formula, symmetry, case, theory, remark, "local Arrhenius slope at 300 °C, as an activation energy, of the net-transport (not tracer) diffusivity of Ru in the a direction [eV]", log10 of the mass-transport (non-tracer) diffusion coefficient of Ru along the a axis in cm²/s at 100 °C, log10 of the mass-transport (non-tracer) diffusion coefficient of Ru along the a axis in cm²/s at 300 °C, log10 of the mass-transport (non-tracer) diffusion coefficient of Ru along the a axis in cm²/s at 400 °C, Arrhenius prefactor of the a-axis net-transport (non-tracer) diffusivity of Ru [cm²/s], "a-axis diffusion activation volume of Ru for net transport, not tracer diffusion [atomic volumes]"
Ru2Si, "Pnma, #62", 0.2 atomic percent excess silicon, r2SCAN + transition-state theory with r2SCAN vibrations, this method missed its lab check on diffusion in compounds; a lower path may exist, 2.32, -36.0, -25.0, -22.0, 3e-05, 0.88